According to ab initio molecular dynamics (r2SCAN+rVV10, at a learned potential's melting point), Nd2OsSi2 in C2/m (remark: with its light atoms made heavier) has an AIMD mean atomic diffusivity in the liquid at the calculated Tm of 0.9 10⁻⁵ cm²/s.